Cu [Fm-3m], solute Si on the (100) surface, unreconstructed, with the step along [011], on the vicinal (9 -1 1) surface with terraces 11.4 Å wide, one Si per 7.6 Å of step, with Si in place of a top-layer Cu atom in the terrace's middle by PBEsol → perpendicular distance d⊥ above the bulk-terminated terrace -0.06 angstrom, minimum Si-Cu distance 2.42 angstrom